crystal & space group & system & theory & remark & result \\
\hline
pristine Mo(110) & - & surface Mo atom (bonded to H and 10 Mo; level with the adsorbate-free surface's top heavy atom; one of 2 alike) beside the adsorbed product of the step Me* → CH2* + H* (earlier: Me is adsorbed alone), adsorbate coverage of 0.89 per nm² & r2SCAN on r2SCAN+rVV10 geometries & the product may have lower forms & Bader charge of Mo (ground state) 0.10 e; Bader charge of Mo (with the core hole, counting its charge) -0.34 e \\
2H-MoS2 & P63/mmc & O on S's site next to a vacancy of S, 2H polytype, at the measured lattice, charge 0, atom: Mo with 1 O at 2.04 Å and 4 S at 2.39 to 2.40 Å, 2.0 Å from the defect & r2SCAN & - & Bader charge of Mo (ground state) 1.23 e; change in the Bader charge of Mo (from the perfect crystal) -0.03 e \\